Within HSE, a pair made of lithium on the zinc site and an interstitial fluorine atom (Li_Zn–F_i) in InGaZnO4 (P2/m, No. 10) (Ga and Zn ordered in rows, charge +1, spin 3/2, about C1 symmetry, nucleus: F with 1 Li at 1.87 Å, 1 Ga at 1.92 Å and 1 Zn at 1.99 Å, part of the defect, 2.32 Å from the atom with the most spin) (remark: in a test radical the isotropic part was over 25% off the all-electron value) is found to have a principal ¹⁹F hyperfine value (smallest in size) of -3.19 MHz, a principal ¹⁹F hyperfine value (middle in size) of 36.3 MHz, a principal ¹⁹F hyperfine value (largest in size) of 64.2 MHz and a core-polarization part of the isotropic ¹⁹F hyperfine coupling of -22.5 MHz.